| Compound | System | Method | Remark | Result |
|---|---|---|---|---|
| amorphous SiO2 with 4.1 OH per nm² | reaction O-H* + HfCp2Cl2 → O-Hf(C5H5)2Cl* + HCl (HfCp2Cl2 = dichlorobis(cyclopentadienyl)hafnium) at a full inhibitor layer of bis(dimethylamino)dimethylsilane (bound by SiMe2(NMe2)2 + H* → SiC4H12N* + C2H7N; 2.1 per nm²), less one molecule per cell,, 1.45 nm² cell, gas at 10 Pa | transition-state theory on ωB97M-V//r²SCAN+rVV10 | not checked against measurements; one patch of a glass that a learned potential made; the reference layer relaxed to a lower form; the slab has a lower form; with estimated vibrations | log10 of net reaction events per site per second at 150 °C, disregarding competing reactions -4.7; log10 of net reaction events per site per second at 250 °C, disregarding competing reactions -4.2; log10 of net reaction events per site per second at 350 °C, disregarding competing reactions -3.8 |
| amorphous Si3N4 with 4.3 NH2 and 4.3 NH per nm² | reaction EtOH → OEt* + H* (by O-H scission, opening one of the surface's Si-N bonds; EtOH = ethanol), 1.16 nm² cell, gas at 10 Pa | transition-state theory on r²SCAN+rVV10 | this method missed its lab check on sticking probabilities; its edge-sharing tetrahedra may be unusually reactive; one patch of a glass that a learned potential made; the product can fall back, so it assumes a further step that takes 1 s; the slab has a lower form | log10 of net reaction events per site per second at 150 °C, disregarding competing reactions -5.8; log10 of net reaction events per site per second at 250 °C, disregarding competing reactions -4.8; log10 of net reaction events per site per second at 350 °C, disregarding competing reactions -4.9; log10 of net reaction events per site per second at 450 °C, disregarding competing reactions -6.0 |
| bare TiN(100) | reaction WF6 → WF6* (between the inhibitors) at a full inhibitor layer of butanethiol (bound by BuSH → C4H9S* + ½ H2; 5.6 per nm²), less one molecule per cell,, 1.78 nm² cell, gas at 10 Pa | transition-state theory on r²SCAN+rVV10 | not checked against measurements; from a constrained structure, not a true saddle; the inhibitors move aside, over an unknown barrier; the product can fall back, so it assumes a further step that takes 1 s; the reference layer relaxed to a lower form; the top may be a constrained point on the way into the layer; with estimated vibrations | log10 of net reaction events per site per second at 250 °C, disregarding competing reactions 3.4; log10 of net reaction events per site per second at 400 °C, disregarding competing reactions 0.4; log10 of net reaction events per site per second at 550 °C, disregarding competing reactions -2.2 |
| Si0.5Ge0.5(100), with OH on each dimer's Si and H on its Ge, on alternate sides of the row | reaction BuSH → SBu* + H* (by S-H scission, opening one of the surface's Si-Ge bonds; BuSH = butanethiol), supercell area 1.22 nm², p_gas = 10 Pa | transition-state theory on ωB97M-V//r²SCAN+rVV10 | r2SCAN+rVV10 missed its lab check on sticking probabilities; one random arrangement of the alloy; the product can fall back, so it assumes a further step that takes 1 s | log10 of net reaction events per site per second at 150 °C, disregarding competing reactions -9.7; log10 of net reaction events per site per second at 250 °C, disregarding competing reactions -8.0; log10 of net reaction events per site per second at 350 °C, disregarding competing reactions -7.1; log10 of net reaction events per site per second at 450 °C, disregarding competing reactions -7.7 |